Crystal & Case & Theory & Remark & Result \\
\hline
reaction Ru(dmbd)(CO)3* → Ru(dmbd)(CO)2* + CO* on Ru(0001) precovered with 10.1 H per nm² & 1.59 nm² cell, dmbd: 2,3-dimethylbutadiene & optB88-vdW//rev-vdW-DF2 & the same calculation in rev-vdW-DF2 missed its lab check on clean surfaces' barriers; a ligand is bound by another atom than usual; the search may have missed a lower arrangement of the layer & activation barrier from the adsorbed reactant 0.17 eV \\
reaction Ir(hfac)(CO)2* → Ir(CO)2* + hfac* on Ir(111) precovered with 11.2 Al per nm² & 1.61 nm² cell, hfac: hexafluoroacetylacetonate & r2SCAN+rVV10//rev-vdW-DF2 & the same calculation in rev-vdW-DF2 missed its lab check on clean surfaces' barriers; the surface itself rearranges; it may split as it lands; the search may have missed a lower arrangement of the layer; the saddle is mainly another motion than the bond's breaking; further bonds break past the saddle & activation barrier from the adsorbed reactant 0.20 eV \\
the reaction Rh(MeCp)(chd)* → Rh(cyclo[C(CH2)CHCHCHCH])(chd)* + H* on Rh(111) precovered with 10.2 H per nm² & 1.57 nm² cell, chd: 1,3-cyclohexadiene & rev-vdW-DF2 & this method missed its lab check on clean surfaces' barriers & activation barrier from the adsorbed reactant 0.43 eV; energy of the transition state less that on the clean surface, both relative to the gas 0.21 eV \\
SiBr$_3$CH$_3$* → SiBr$_2$CH$_3$* + Br* on the Si-terminated Mo$_5$Si$_3$(110) surface & - & optB88-vdW//rev-vdW-DF2 & the same calculation in rev-vdW-DF2 missed its lab check; an adsorbed state has a lower form, perhaps behind a barrier; DFT didn't follow the whole path & activation barrier from the adsorbed reactant 0.41 eV \\
RuH(PF$_3$)$_4$* → Ru(PF$_3$)$_4$* + H* on Al/Ru-terminated RuAl(110) & - & optB88-vdW//rev-vdW-DF2 & the same calculation in rev-vdW-DF2 missed its lab check; the barrier may be too low, as DFT didn't follow the whole path & activation barrier from the adsorbed reactant 0.22 eV \\
surface scission of the Co–CH$_3$NC(CH$_3$)NCH$_2$ bond, Co(CH$_3$NC(CH$_3$)NCH$_2$)* → Co* + CH$_3$NC(CH$_3$)NCH$_2$*, on CoSi$_2$(110) with mixed Co/Si termination & - & RPBE//rev-vdW-DF2 & an earlier saddle may be higher & activation barrier from the adsorbed reactant 0.23 eV \\
SiBrN(CH$_3$)$_2$(ads) → N(CH$_3$)$_2$(ads) + SiBr(ads) on C49-TiSi$_2$(021) (Si termination, a < c < b) & - & RPBE//rev-vdW-DF2 & - & activation barrier from the adsorbed reactant 0.21 eV \\
AlHCl2* → AlCl2* + H* on Al/Cu-terminated θ-CuAl2(101) & - & RPBE//rev-vdW-DF2 & - & activation barrier from the adsorbed reactant 0.11 eV; energy of the transition state relative to the gas-phase reactant -0.66 eV \\